First-principles data

Formula	Space group	System	Method	Calculated bandgap [eV]
Sr2Lu2Cu2Se3S3	Cm	ε = +3% along [010], all other strain components zero	DFT-r2SCAN	1.54